When La₂Cu (Cmcm) is calculated with DFT-r2SCAN, the resistivity times mean free path along worst axis is 19.5 ×10⁻¹⁶ Ω m².

We ran r2SCAN+rVV10 on CdAl₄Sb₄S (R3m) and found that its bulk modulus is 57 GPa.